1. amorphous HfO₂ surface bearing 6.7 OH groups per nm², reaction O-H* + HfCl4 → O-HfCl3* + HCl at a full inhibitor layer of butyltrihydroxysilane (bound by Si(nBu)(OH)3 + OH* → SiC4H11O3* + H2O; 4.2 per nm²), lateral cell area 1.19 nm², under 10 Pa of gas: transition-state theory on ωB97M-V//r2SCAN+rVV10 (remark: not checked against measurements; an unconfirmed saddle; one patch of a glass that a learned potential made; other bonds change too; the reference layer relaxed to a lower form; with estimated vibrations) log10 of the net rate per site in s⁻¹, ignoring competing reactions (150 °C) -3.6, log10 of the net rate per site in s⁻¹, ignoring competing reactions (250 °C) -3.1, log10 of the net rate per site in s⁻¹, ignoring competing reactions (350 °C) -2.8